* W2SSe3 (space group P-6m2, No. 187), P-6m2 ordering, 20% unlike pairs: GFN1-xTB (tight binding) total energy minus that of the P-3m1 configuration in which 20% of pairs are unlike 0.718 meV per atom